Calculated properties

DFT (r2SCAN) run on GaAs, Sn(As), charge -1, atom: As with 4 Ga at 2.43 to 2.46 Å, 4.1 Å from the defect finished: ground-state Bader charge of As = -0.67 e, defect-induced change in the Bader charge on arsenic = 0.00 e